PET-OMAD-S (machine-learned potential) predicts that the (100) surface plane of monoclinic NbZrLaN3 (P21/m) (11.2 Å film) has a surface energy of 2.0 J/m2.